Simulation summary

Compound	Symmetry	Method	Modulus of rigidity [GPa]	Elastic modulus (E) [GPa]
AuGe15Te8Se8	P1	r2SCAN meta-GGA	17	41
Tb2In3Pb3	Pmmm	r2SCAN+rVV10	21	58